InCu₃ (space group P6₃/mmc, no. 194) was studied in HISS+SOC, where its density of states within about 0.2 eV of the Fermi energy equals 0.265 states/eV per atom.

Cu2SnS3 (space group Imm2) (at 3 GPa) was studied in PBEsol, where its density of states within about 0.2 eV of the Fermi energy equals 0.053 states/eV per atom.

Ta₂MgC (space group R3̄m, no. 166) was studied in PBEsol, where its density of states within about 0.2 eV of the Fermi energy equals 0.458 states/eV per atom, its mean Fermi velocity ⟨v_F⟩ equals 2.917 10⁵ m/s, its Hill-averaged shear modulus G_H equals 61.72 GPa, its modulus of elasticity (Hill average) equals 162.4 GPa, its single-crystal elastic constant C11 equals 310.8 GPa and its single-crystal elastic constant C12 equals 114.9 GPa.

CrGa2S4 (space group P-3m1) (+1.5% biaxial strain in the (0001) plane) was studied in rVV10, where its density of states within about 0.2 eV of the Fermi energy equals 0.558 states/eV per atom, its spin polarization near E_F equals 51.79 %, its maximum local spin moment equals 3.209 Bohr magnetons, its energy relative to the unstrained structure equals 2.770 meV/atom and its mean in-plane stress (negative in compression) equals 1.412 GPa.

Within mBEEF, In₃Ir₂Sc₃ (space group P6̄2m, no. 189) is found to have a density of states within about 0.2 eV of the Fermi energy of 0.599 states/eV per atom.

Cu₃Sc (space group P6₃/mmc, no. 194) was studied in PBEsol, where its density of states within about 0.2 eV of the Fermi energy equals 0.558 states/eV per atom.

Within vdW-DF-C09, Ti6SnSb2 (space group P-62m) (remark: doubtful: the average over energy may be far from the value at the Fermi level itself, and can even change the other way) is found to have a density of states within about 0.2 eV of the Fermi energy of 0.696 states/eV per atom.

Within PBEsol, IrPt3 (space group Pmmm) is found to have a density of states within about 0.2 eV of the Fermi energy of 1.543 states/eV per atom, a mean Fermi velocity ⟨v_F⟩ of 3.204 10⁵ m/s, a Hill-averaged shear modulus G_H of 105.2 GPa, a modulus of elasticity (Hill average) of 283.9 GPa, a VRH Poisson's ratio of 0.349 and a polycrystalline longitudinal elastic wave velocity v_l of 4.556 km s⁻¹.

Within SCAN, AlB2-type zirconium diboride (+4.5% shear strain between [0001] and [1-100]) is found to have a density of states within about 0.2 eV of the Fermi energy of 0.104 states/eV per atom, an energy relative to the unstrained structure of 16.73 meV/atom and a τ of 11.67 GPa.

Within HSE06, Sc4SbTe4 (space group C2/m) (-3% uniaxial strain along [001]) is found to have a density of states within about 0.2 eV of the Fermi energy of 0.270 states/eV per atom, an energy relative to the unstrained structure of 5.065 meV/atom and an axial stress under uniaxial loading (tensile positive) of -1.980 GPa.

Within vdW-DF3-opt2, palladium monogermanide (space group P2₁3, no. 198) (at 5 GPa) is found to have a density of states within about 0.2 eV of the Fermi energy of 0.302 states/eV per atom.

AgPd₃Hf₂ (space group P4mm, no. 99) (-0.5% uniaxial strain along [001]) was studied in HSEsol+SOC, where its density of states within about 0.2 eV of the Fermi energy equals 0.256 states/eV per atom, its energy relative to the unstrained structure equals 0.282 meV/atom and its axial stress under uniaxial loading (tensile positive) equals -1.091 GPa.